With DFT-r2SCAN, we obtain for the (11-20) Ta4Ag2O11 surface [R-3c, no. 167] a semilocal electron affinity χ = E_vac − E_C of 4.24 eV and a semilocal ionisation potential IP = E_vac − E_V of 7.14 eV.

With r2SCAN+rVV10, we obtain for Mg3SeS2 [Cc, no. 9] a volume per atom of 23.5 Å3/atom.

Calculations on Sc15MgC8 [P3m1] with DFT-r2SCAN yield a density ρ of 3.06 g/cc, an energy above the lowest-energy combination of other phases of 54 meV atom⁻¹, an atomization energy per atom of 5.64 eV/atom and a Fermi-level density of states of 0.29 per eV per atom.

With DFT-r2SCAN, we obtain for the (11-1) surface of thortveitite-type Ca2As2O7 [C2/m] (remark: perhaps lowered by a distortion) a surface energy of 0.75 J m⁻².

Calculations on the (11-20) In2Pd3Sr surface [P6/mmm, no. 191] with r2SCAN+rVV10 yield a surface energy of 1.36 J m⁻².

Calculations on CdAg2SiSe3S [Cm, no. 8] with DFT-HSE06 yield a calculated E_gap of 1.52 eV.

Calculations on ordered Mg0.5Hg0.25Cd0.25Se [I-42m, no. 121] with G0W0@r2SCAN (with r2SCAN's spin-orbit coupling added) yield a calculated minimum direct band gap (G0W0+SOC) of 2.28 eV and a calculated energy difference between the lowest direct and fundamental quasiparticle gaps (G₀W₀ including spin–orbit coupling) of 0.00 eV.

Calculations on ordered CuIn0.5Al0.5Se0.5S1.5 [P1, no. 1] with DFT-HSE06 yield a calculated E_gap of 1.88 eV.

With DFT-r2SCAN, we obtain for CrTe5 [P2/m, no. 10] an interlayer slip barrier per unit area of 2.38 meV Å⁻² and an energy barrier for interlayer sliding at the more resistant gap if two exist of 4.13 meV Å⁻².

Calculations on the (001) NbZr4C4 surface [I4/m, no. 87] with DFT-PBEsol yield an E_vac − E_F of 3.66 eV.

With DFT-r2SCAN, we obtain for AuLa3Si3 [Imm2, no. 44] a shear modulus G of 41 GPa and a tensile modulus of 103 GPa.

With DFT-HSE06, we obtain for SmBi2O4Cl [P4/mmm] (remark: 4f levels left out) a calculated E_gap of 2.31 eV.

With the study of adsorption in BEEF-vdW (on RPBE's structures), we obtain for the (010) Ni4Hf3As4 surface [Pm, no. 6] (slab: large) a BEEF-vdW ensemble uncertainty in the Cl adsorption energy of 0.16 eV.

With DFT-r2SCAN, we obtain for the (321) CsCl-type BiTh surface a surface energy of 0.73 J m⁻².

Calculations on Lu2Ba2O5 [Ima2, no. 46] with DFT-r2SCAN yield a calculated minimum direct band gap of 2.61 eV.

With DFT-r2SCAN, we obtain for SnBeCu2Te4 [I-4, no. 82] a bulk elastic modulus of 54 GPa.